DFT results

PET-MAD-S 1.6 (machine-learned potential) predicts that Si substituting for C (next to 6 Ti) in HfTiGaC (P-3m1) (1 in 8) has an energy of substitution of 2.91 eV. r2SCAN+rVV10 predicts that an Au-on-Mg substitution (site 5 of 7) in orthorhombic Mg14ZrAl (Amm2, #38) (1 in 28) has an energy of substitution of -1.11 eV. HSE06 hybrid DFT predicts that a Pb-on-Pt substitution (next to 6 Bi) in trigonal Pt2Bi3Te (P-3, #147) (1 in 12) (remark: doubtful) has an energy of substitution of 1.93 eV. r2SCAN meta-GGA predicts that Se substituting for S in Pd3In2S2 (R-3m) (1 in 8) has an energy of substitution of 0.18 eV. MACE-MPA-0 (machine-learned potential) gives a Pb-on-Sn substitution (site 2 of 2) in trigonal ordered Sn0.6Ge0.4Se2 (P-3m1, #164) (1 in 9) (remark: doubtful: it includes the strain energy of another functional's geometry) an energy of substitution of 1.20 eV. DFT-LDA gives a Se-on-P substitution (site 2 of 2) in monoclinic ordered InP0.6As0.4 (C2/m, #12) (1 in 9) (remark: doubtful: it includes the strain energy of another functional's geometry) an energy of substitution of -1.19 eV. DFT-LDA predicts that a F-on-O substitution (site 4 of 8) in monoclinic NbWV2O8 (Cm, #8) (1 in 24) (remark: doubtful: it includes the strain energy of another functional's geometry) has an energy of substitution of 0.89 eV. DFT (PBEsol) gives a Ga-on-In substitution (site 2 of 4) in tetragonal In7P5As2 (I-4m2, #119) (1 in 14) an energy of substitution of -0.23 eV. WC gives an As-on-Se substitution (site 2 of 3) in monoclinic Mg2CdSe3 (Cc, #9) (1 in 18) (remark: doubtful: it includes the strain energy of another functional's geometry) an energy of substitution of 2.85 eV. PET-OMat-S (machine-learned potential) gives a Be-on-Si substitution (site 1 of 2) in triclinic SiO2 (P-1, #2) (1 in 12) an energy of substitution of 5.74 eV. r2SCAN meta-GGA gives As substituting for O in cubic SrTiO3 (Pm-3m) (1 in 24) (remark: doubtful: the cell's symmetry or starting geometry may have kept it from a lower structure) an energy of substitution of 9.63 eV. r2SCAN meta-GGA predicts that a Pb-on-Ge substitution in CdGeP2 chalcopyrite (1 in 8) has an energy of substitution of 0.93 eV. PET-OMat-S (machine-learned potential) predicts that a Sb-on-Zn substitution in orthorhombic ordered Cd0.5Zn0.5Se0.5Te0.5 (I2_12_12_1, #24) (1 in 8) has an energy of substitution of 2.09 eV. r2SCAN meta-GGA predicts that an Ir-on-Co substitution in tetragonal CaCoNiGe2 (I-4m2, #119) (1 in 5) (remark: doubtful) has an energy of substitution of -0.77 eV. r2SCAN meta-GGA predicts that a Ge-on-Al substitution in monoclinic AlSBr (C2/m, #12) (1 in 12) (remark: doubtful: it includes the strain energy of another functional's geometry) has an energy of substitution of 3.30 eV. OFR2 predicts that a Ti-on-W substitution (site 3 of 4) in tetragonal Ta2W3 (P4/mmm, #123) (1 in 24) (remark: doubtful: it includes the strain energy of another functional's geometry) has an energy of substitution of 0.15 eV. HSE06 hybrid DFT predicts that a P-on-C substitution in tetragonal YRu2Zn2C (P4/mmm, #123) (1 in 4) has an energy of substitution of -1.56 eV. DFT (PBEsol) predicts that a Sb-on-Hg substitution in tetragonal AgHg2TlS4 (I-42m, #121) (1 in 8) has an energy of substitution of 1.00 eV. BEEF-vdW predicts that a Sn-on-Bi substitution in tetragonal YAuBi2 (P4/mmm, #123) (1 in 16) (remark: doubtful: it includes the strain energy of another functional's geometry) has an energy of substitution of -0.14 eV. PBEsol+D3(BJ) gives a Se-on-As substitution in SC16 GaAs (1 in 16) (remark: doubtful: it includes the strain energy of another functional's geometry) an energy of substitution of 0.05 eV. r2SCAN meta-GGA predicts that a Cl-on-As substitution (8-fold site) in monoclinic WAs2 (C2/m, #12) (1 in 24) has an energy of substitution of 1.33 eV. TM predicts that a Cd-on-Pd substitution in tetragonal TiPt9Pd2 (P4/mmm, #123) (1 in 4) (remark: doubtful: it includes the strain energy of another functional's geometry) has an energy of substitution of -0.64 eV. MACE-MPA-0 (machine-learned potential) predicts that an As-on-S substitution (site 3 of 5) in a sheet of ordered Hf0.5Zr0.5S1.25Te0.75 (1 in 15) has an energy of substitution of 2.17 eV. r2SCAN meta-GGA gives a C-on-P substitution (site 4 of 5) in trigonal In5GaP5As (P3m1, #156) (1 in 20) an energy of substitution of 3.24 eV.